{"formula": "a-Ga₂O₃", "case": "O vacancy holding one H (charge 0; as H on metal; the missing O was bonded to 3 Ga; nearest metals Ga at 1.7 Å, Ga at 1.8 Å, Ga at 1.9 Å, Ga at 3.3 Å and Ga at 3.3 Å)", "xc": "DFT-r2SCAN", "remark": "not checked against measurements; a learned potential made the glass; this form is never the stable one in HSE06", "rms width of the whole ESR spectrum from In, Ga and H hyperfine coupling [mT]": 116.7, "second-moment width √M_2 of the full In, Ga and H ESR hyperfine envelope omitting the nucleus with the largest share of M_2 [mT]": 26.6, "PR_spin (fraction of cell, ≈180 atoms)": 0.033}
{"formula": "As in place of one Si atom in the top plane of the Si-terminated IrSi(011) surface", "case": "axes b < a < c", "xc": "rev-vdW-DF2", "remark": "this method missed its lab check on pure metals; reference state: a whole plane shifted sideways, so it may depend on the slab's size", "impurity segregation energy, E(this site) − E(same site type 4.5 Å deep) [eV]": -0.90}